Computed values

Crystal; Space group; Case; Theory; Remark; Result
beta-Si3N4; P63/m; P on Si's site next to interstitial O, net spin 1 μB at charge 0 and 0 μB at charge -1; DFT (r2SCAN); "it has rearranged away from the named sites; such values missed their lab check"; "E_rel (q = 0, from the q = -1 geometry) 0.74 eV; electron–phonon coupling strength (Huang–Rhys factor) in charge state 0, from the geometry of charge state -1 9.9; effective vibrational energy ħΩ of the charge 0 state along the 0/-1 configuration coordinate 64 meV; E_rel (q = -1, from the q = 0 geometry) 0.89 eV; electron–phonon coupling strength (Huang–Rhys factor) in charge state -1, from the geometry of charge state 0 11; effective vibrational energy ħΩ of the charge -1 state along the 0/-1 configuration coordinate 73 meV"
zinc-blende gallium arsenide; F-43m; complex formed by an As vacancy and As-site Te, N↑ − N↓ equivalent to 0 μB at q = +2 and 1 μB at q = +1; DFT (r2SCAN); "one charge is never the lowest (negative U); one vibration describes it poorly; such values missed their lab check"; "electron–phonon coupling strength (Huang–Rhys factor) in charge state +2, from the geometry of charge state +1 36; effective vibrational energy ħΩ of the charge +2 state along the +2/+1 configuration coordinate 11 meV; electron–phonon coupling strength (Huang–Rhys factor) in charge state +1, from the geometry of charge state +2 41; effective vibrational energy ħΩ of the charge +1 state along the +2/+1 configuration coordinate 11 meV"
germanium-I; -; W at a substitutional site, at the measured lattice, charge -1, spin 1/2, about D2d symmetry, nucleus: Ge with 4 Ge at 2.45 Å, 8.01 Å from the atom with the most spin, mean of 4 alike; hybrid DFT (HSE06); the isotropic part lacks core polarization; "⁷³Ge isotropic HF parameter a -0.73 MHz; uniaxial part (A∥ − A_iso)/2 of the Ge-73 hyperfine tensor -0.07 MHz"
MgCl2 (10-14); -; ligand transfer Cl* + Htfac → tfac* + HCl (tfac = trifluoroacetylacetonate), which hands tfac to a top Mg atom (originally bonded to 5 Cl), surface area of 1.56 nm² per cell; RPBE//r2SCAN+rVV10; "r2SCAN+rVV10 missed its lab check on barriers; a higher saddle may lie on the way; a lower path may exist; the saddle may be that of another motion"; "forward activation barrier starting from the adsorbed reactant 0.71 eV; TS energy relative to separated reactants 0.67 eV; reverse barrier from the adsorbed products 0.01 eV"